1. GdFeSc30Te16Se32 (space group Pmm2): r²SCAN+rVV10 incompressibility 48 GPa
2. MoVC<sub>2</sub> (space group P6<sub>3</sub>/mmc, No. 194): r2SCAN magnetic moment 0.25 μB per atom
3. Be<sub>2</sub>Co<sub>2</sub>Zr (space group C2/m, No. 12): r2SCAN magnetic moment 0.00 μB per atom
4. Zr<sub>2</sub>KN<sub>3</sub> (space group I4/mmm, No. 139): r2SCAN mass density 4.63 g/cm^3, energy above the lowest-energy combination of other phases -120 meV/atom, crystal binding energy relative to isolated atoms 5.98 eV/atom